HSE06 predicts that AuNi5 (#123) (remark: doubtful: the run may have ended in a false, metastable or unconverged electronic or spin state) has a C44 of 34.40 GPa and a max. atomic spin moment ms of 1.117 Bohr magnetons.
PET-OMat-S+D3(BJ) (machine-learned potential) predicts that As2S2Se (R-3m) (on the lattice of Sc2S2Se) has a C44 of 14.02 GPa and a VRH Poisson's ratio of 0.249.
MACE-MPA-0 (machine-learned potential) gives MoMnNi2 (I4/mmm) a C44 of 124.0 GPa, a VRH Poisson's ratio of 0.286, a longitudinal wave speed cL in a polycrystal of 5.791 km/s, an isotropic aggregate VS of 3.172 km/s and a ΘD (elastic) of 456.8 K.
PET-OMat-S (machine-learned potential) predicts that Ag4TiSc (#123) has a C44 of 55.16 GPa and a VRH Poisson's ratio of 0.350.
PET-OMat-S (machine-learned potential) gives Cu7Ir (#123) a C44 of 89.88 GPa, a VRH Poisson's ratio of 0.355, a longitudinal wave speed cL in a polycrystal of 4.611 km/s, an isotropic aggregate VS of 2.188 km/s and a ΘD (elastic) of 318.1 K.
WC gives Na3P (Pm-3m) a C44 of 2.43 GPa, a VRH Poisson's ratio of 0.298, a longitudinal wave speed cL in a polycrystal of 4.731 km/s, an isotropic aggregate VS of 2.540 km/s and a ΘD (elastic) of 244.6 K.
MACE-MPA-0 (machine-learned potential) predicts that LuMg6Ca (#187) has a C44 of 15.89 GPa, a VRH Poisson's ratio of 0.349, a longitudinal wave speed cL in a polycrystal of 4.204 km/s, an isotropic aggregate VS of 2.025 km/s and a ΘD (elastic) of 230.6 K.
MACE-MPA-0 (machine-learned potential) predicts that Hf5Fe4Al (P4/mmm) has a C44 of 65.32 GPa, a VRH Poisson's ratio of 0.299, a longitudinal wave speed cL in a polycrystal of 4.247 km/s, an isotropic aggregate VS of 2.275 km/s and a ΘD (elastic) of 299.4 K.
SevenNet-l3i5 (machine-learned potential) predicts that Ba2LuO3F (P4/nmm) has a C44 of 30.87 GPa, a VRH Poisson's ratio of 0.289, a longitudinal wave speed cL in a polycrystal of 4.382 km/s, an isotropic aggregate VS of 2.386 km/s and a ΘD (elastic) of 299.5 K.
PET-OMAD-S (machine-learned potential) gives Ga4In3BAs8 (#156) a C44 of 26.92 GPa, a VRH Poisson's ratio of 0.289, an empirically predicted hardness HV of 4.615 GPa, a longitudinal wave speed cL in a polycrystal of 4.361 km/s, an isotropic aggregate VS of 2.374 km/s and a ΘD (elastic) of 274.9 K.
PET-OMat-S (machine-learned potential) gives SnTaTi2 (#131) (remark: doubtful: the cell is unstable against strain in DFT) a C44 of 2.91 GPa and a VRH Poisson's ratio of 0.426.
GGA-PBEsol predicts that Sc5Ag4Al (P4/mmm) has a C44 of 55.87 GPa, a VRH Poisson's ratio of 0.319, a longitudinal wave speed cL in a polycrystal of 4.862 km/s, an isotropic aggregate VS of 2.508 km/s and a ΘD (elastic) of 311.7 K.